First-principles data

Q: What does DFT (r2SCAN) give for the (010) surface of MgHfZr4N6 in C2/m?
A: The vacuum work function is 2.0 eV.

Task: estimate the DFT (r2SCAN) result for the (10-11) surface of Hf9Mo4Ge in P63/mmc.
Answer: vacuum work function 3.8 eV

Q: What does DFT (r2SCAN) give for the (3 3 1) MoTaW2 surface in Fm-3m?
A: The vacuum work function is 4.4 eV.

Q: What does DFT (r2SCAN) give for the (0001) surface of Hf2Zn2N in P-3m1?
A: The vacuum work function is 4.3 eV.

Task: estimate the DFT (r2SCAN) result for the (0001) palladium(II) selenide surface in R-3m.
Answer: vacuum work function 5.5 eV

Task: estimate the DFT-PBEsol result for the (3 0 1) NbNi8 surface in I4/mmm.
Answer: vacuum work function 5.0 eV

Q: What does DFT (r2SCAN) give for the (0001) surface of NaZr2O2 in R-3m?
A: The vacuum work function is 2.6 eV.

Q: What does DFT (r2SCAN) give for the (1 2 1) BaCu2Si surface in Pmmn?
A: The vacuum work function is 2.7 eV.

Task: estimate the DFT (r2SCAN) result for the (0001) Ca5GaSb12Zn12 surface in P-31m.
Answer: vacuum work function 4.9 eV

Task: estimate the DFT (r2SCAN) result for the (01-12) Rh3Y surface in R-3m.
Answer: vacuum work function 4.1 eV

Task: estimate the DFT (r2SCAN) result for the (310) surface of Ti4Ni5Sb5 in I-4 (no spin).
Answer: vacuum work function 4.1 eV

Q: What does DFT (r2SCAN) give for the (2 2 1) Heusler InMgNi2 surface (ISPIN = 1)?
A: The vacuum work function is 4.0 eV.

Task: estimate the DFT (r2SCAN) result for the (11-20) Al9Co2Sr surface in P6/mmm (ISPIN = 1).
Answer: vacuum work function 4.1 eV

Task: estimate the DFT (r2SCAN) result for the (4-2-23) surface of Zr2BeB3 in R-3.
Answer: vacuum work function 4.0 eV

Task: estimate the DFT (r2SCAN) result for the (112) surface of Ba4La2Cu4Ta2O17 in P4/mmm.
Answer: vacuum work function 4.9 eV

Task: estimate the DFT (r2SCAN) result for the (1 1 1) GaIrRuZr surface in Pmmm.
Answer: vacuum work function 4.5 eV